DFT results

Within optB88-vdW, a neutral Rh vacancy defect in Mg3RhAg in No. 63 (30-atom simulation cell) is found to have a density of states N(E) averaged over approximately EF ± 0.4 eV of 0.381 states/eV per atom. A neutral Nb-on-Hf antisite defect (site 2 of 2) in Hf2ZrNbN4 in No. 25 (32-atom supercell, elemental reference states) was studied in PET-OMAD-S (machine-learned potential), where its E_form equals 1.53 eV. Mo6CoPt in No. 123 was studied in PBEsol+DMFT, where its long-time d-shell moment in the paramagnet (maximum over sites) equals 0.450 μ_B and its largest instantaneous d-shell magnetic moment equals 1.767 μ_B. The (010) surface plane of ordered Cd0.5Zn0.5O in No. 33 (6.9-Å-thick slab) was studied in r²SCAN+D3(BJ)-ATM, where its CBM depth below vacuum equals 4.76 eV. B incorporated on the C sublattice (site 3 of 3) in Si3C in No. 146 (1 out of 12) was studied in r2SCAN meta-GGA, where its a-axis length equals 5.971 Å, its lattice parameter c equals 17.24 Å, its mean dopant–nearest-neighbour distance equals 1.729 Å and its change in average atomic volume equals 0.627 %. Ag incorporated on the Hg sublattice (site 2 of 4) in ordered HgS0.125Te0.875 in No. 42 (1 out of 16) was studied in HSE06 hybrid DFT, where its ΔE_sub equals 0.71 eV. Within r²SCAN+rVV10+SOC, Hf substituting for Cu in Ba2CuO3 in Immm (1 in 5) is found to have a density of states N(E) averaged over approximately EF ± 0.4 eV of 0.111 states/eV per atom. Within HSE06 hybrid DFT, a neutral Zn interstitial in MgZnO2 in Pmc21 (32-atom cell, from the pure elements) (remark: doubtful: it includes the strain energy of another functional's geometry) is found to have an E_form of 4.83 eV. Within rev-vdW-DF2, the (100) surface plane of Ba2Cu4Zn5 in No. 12 (5.1-Å-thick slab) is found to have a computed band gap Eg of 0.00 eV. Within optB88-vdW, P incorporated on the N sublattice (next to 6 Nb) in TiNb2N3 in No. 187 (1 out of 12) is found to have a density of states N(E) averaged over approximately EF ± 0.4 eV of 0.449 states/eV per atom. Within HSE06 hybrid DFT, Zr4VCN4 in I4mm is found to have a magnetization M of 0.25 μB/atom. The (11-20) surface plane of NaYTl2Cl6 in No. 148 (7.5-Å-thick slab) was studied in HSE06 hybrid DFT, where its CBM depth below vacuum equals 2.22 eV.